Computed values

C15 YbRh2, Rh_Yb⁰, supercell of 24 atoms
functional: DFT-HSE06
density of states within about 0.4 eV of the Fermi energy: 0.756 states/eV per atom
near-E_F spin polarization: -7.54 %
largest atomic spin magnetic moment: 1.158 μ_B

Hf4CN (I41md), (110) facet, film thickness 8.0 Å
functional: vdW-DF2
density of states within about 0.2 eV of the Fermi energy: 0.757 states/eV per atom

Ca2YAu2AgIn3 (Amm2)
functional: DFT-r2SCAN
calculated energy band gap: 0.00 eV

CoPtPdCu (P4mm), Ni_Co, 1 of 8 replaced
functional: DFT-r2SCAN
remark: doubtful
net magnetic moment of the simulation cell (spin only): 20.39 μ_B

Pt2Ni5Ga2 (C2/m), (110) surface, 6.8 Å film
functional: DFT-r2SCAN
surface energy γ: 2.17 J/m²

SrMg6Ge2 (P4/mmm), Bi_Ge, 1 of 8 replaced
functional: DFT-HSE06
energy of substitution: 0.04 eV

tetratantalum hafnium pentacarbide (HfTa4C5) (I4/m), (001) facet, film thickness 4.5 Å
functional: DFT-PBEsol
density of states within about 0.2 eV of the Fermi energy: 0.359 states/eV per atom

wurtzite-stannite Cu2HgGeS4, Ga_Ge, 1 of 4 replaced
functional: PET-OMAD-S (machine-learned potential)
energy of substitution: -0.71 eV

LiVF6 (C2/m)
functional: DFT-HSE06
a: 9.308 Å
cell parameter along the b axis: 5.386 Å
lattice parameter c: 5.374 Å
volumetric mass density: 2.595 g/cm^3
avg. NN distance r_NN: 1.801 Å
β (conventional cell): 125.3 °

NaAg2BiBr6 (R3)
functional: SOGGA11-X
calculated maximum bandgap in the neighbourhood of the Fermi energy: 5.395 eV
calculated gap between the highest occupied and lowest unoccupied levels: 5.395 eV

ordered Cd0.5Hg0.5S (R-3m), (10-10) facet, film thickness 7.1 Å
functional: DFT-PBEsol
ionization energy: 5.02 eV

Ti2InN MAX phase, (11-20) facet, film thickness 4.6 Å
functional: r2SCAN+SOC
electron work function: 3.78 eV

RhCu4Zn5 (P4/mmm)
functional: vdW-DF-cx
density of states within about 0.2 eV of the Fermi energy: 0.270 states/eV per atom

L10 AuCu (P4/mmm), Cr substituting for Au, 1 in 16
functional: optPBE-vdW
remark: doubtful
net magnetic moment of the simulation cell (spin only): 3.973 μ_B

YIr2GaSi (P4/nmm), Lu_Y, 1 of 8 replaced
functional: DFT-HSE06
energy of substitution: 0.01 eV

Sr2Ca6SiGe3 (Pm)
functional: DFT-HSE06
atomic volume: 29.5 Å^3/atom

okayamalite (Ca2B2SiO7), (100) facet, film thickness 10.6 Å
functional: r2SCAN+D4
E_vac − E_CBM: 0.88 eV

Rh2O3(II)-type aluminum(III) oxide, Ni_Al, 1 of 16 replaced
functional: DFT-r2SCAN
energy of substitution: 5.81 eV

V4GaC3 (P63/mmc), S_C (site 1 of 2), S doping level: 5.56%
functional: DFT-r2SCAN
density of states within about 0.4 eV of the Fermi energy: 0.459 states/eV per atom

Sc4Ru3Co (I4/mmm), H_i⁰, supercell of 32 atoms
functional: DFT-HSE06
density of states within about 0.4 eV of the Fermi energy: 0.451 states/eV per atom

LaAlTaNbO8 (P2)
functional: DFT-r2SCAN
remark: doubtful
hole effective mass (harmonic mean over directions): 1.322 mₑ

Sc2Pd3Al (P-3m1)
functional: PET-OMat-S (machine-learned potential)
shear modulus (VRH average): 24.12 GPa
VRH-averaged elastic modulus E: 67.82 GPa
C11: 163.2 GPa
C12: 102.7 GPa
C13: 90.84 GPa
C33: 187.0 GPa

TaGe (P213), As_Ge, 1 of 16 replaced
functional: DFT-HSE06
density of states within about 0.4 eV of the Fermi energy: 0.263 states/eV per atom

CdZn7S5Se3 (P3m1)
functional: DFT-r2SCAN
calculated maximum bandgap in the neighbourhood of the Fermi energy: 1.817 eV
calculated gap between the highest occupied and lowest unoccupied levels: 1.817 eV